DFT results

CuAgHgGeS4 (I-4)
functional: PET-OMat-S (machine-learned potential)
formation energy: -0.3 eV per atom

cubic RbNaO (F-43m)
functional: vdW-DF-cx
volume: 20 Å³ per atom

tetragonal RhAlCu6 (P4/mmm)
functional: PBEsol
resistivity at 300 K: 6 μΩ cm

orthorhombic CdSb2 (Pna2_1)
functional: PBEsol
hole mass (harmonic mean over directions): 0.364 m_e
shear modulus (Hill average): 15.70 GPa
Young's modulus (Hill average): 41.46 GPa
Poisson's ratio (Hill average): 0.320
longitudinal speed of sound in a polycrystal: 3.252 km/s

tetragonal La2InGe (P4/mmm)
functional: r2SCAN+D3(BJ)
calculated band gap: 0.0 eV

tetragonal CaPdRhP2 (I-4m2)
functional: PET-OMat-S (machine-learned potential)
lowest optical phonon at the zone centre (negative if imaginary): 53.85 cm⁻¹

rhombohedral LiScAlBiO6 (R3), +3% uniaxial strain along [1-100], other dimensions held
functional: r2SCAN+SOC
energy relative to the unstrained cell: 7.307 meV/atom
uniaxial stress, positive in tension: 6.934 GPa

Ca3Li2Zn2P4 (P-3m1)
functional: r2SCAN+SOC
mean electron effective mass: 0.20 electron masses

Pd3In (Immm)
functional: r2SCAN-L
volume: 16 Å³ per atom

cubic BeO (Pm-3n)
functional: PBEsol
remark: without LO-TO splitting
highest zone-center phonon frequency: 1020 cm⁻¹
experiment: BeO (bromellite, P63mc): highest zone-centre phonon 1097 cm⁻¹ (Raman)

cubic Pt6AuAs (Fm-3m), on the lattice of Pt6AuSb
functional: SCAN+rVV10
calculated band gap: 0.0 eV

rhombohedral SnGe8C (R3m)
functional: LDA
formation energy: 0.3 eV per atom